First-principles data

Q: What does DFT (PBE) give for GaAlN2 (Cm)?
A: The total energy with respect to the Pm-ordered phase is -3.590 meV/atom.